crystal, system, method, remark, activation energy from the adsorbed state [eV], energy of the transition state with respect to the infinitely separated reactants [eV], reverse barrier from the adsorbed products [eV], overall energy barrier including desorption (largest rise from any state to a subsequent one) [eV]
α-cristobalite SiO2(101) with 4.9 single silanols per nm², "reaction O-TaCl4* + H → O-TaCl3* + HCl (ligand's removal by a hydrogen atom; following O-H* + TaCl5 → O-TaCl4* + HCl; the grafted Ta is bonded to one O and one OH of the surface), 1.63 nm² cell", rev-vdW-DF2//r2SCAN+rVV10, not checked against measurements, 0.02, -0.05, 0.74, 0.06